Calculated properties

r2SCAN+rVV10 run on cubic Po1 Yb1 (Fm3̄m, No. 225) finished: L* value = 55, a* (CIELAB colour) = 1, b* value = -9, C* = 9
r²SCAN run on tetragonal La2 Mo2 N5 (P4/mmm, No. 123) finished: L* value = 70, a* (CIELAB colour) = -2, b* value = 1, C* = 2
r2SCAN+rVV10 run on orthorhombic Bi3 P1 Y4 (Cmmm, No. 65) finished: L* value = 66, a* (CIELAB colour) = 4, b* value = -4, C* = 6
r²SCAN run on TiPtGa2 (Cmcm) finished: L* value = 78, a* (CIELAB colour) = -1, b* value = 2, C* = 2
r2SCAN+rVV10 run on rhombohedral Ba2 Ni2 Rh1 (R3̄m, No. 166) finished: L* value = 75, a* (CIELAB colour) = 1, b* value = 0.00, C* = 1
r²SCAN run on tetragonal Cu3 Hf8 Rh1 (P4/mmm, No. 123) finished: L* value = 77, a* (CIELAB colour) = 0.00, b* value = -1, C* = 1
r²SCAN run on Zr3Pt3ZnIn2 (Amm2) finished: L* value = 79, a* (CIELAB colour) = -1, b* value = 4, C* = 4
r²SCAN run on orthorhombic Ag2 Cu1 Pd3 (Cmmm, No. 65) finished: L* value = 81, a* (CIELAB colour) = 1, b* value = 7, C* = 7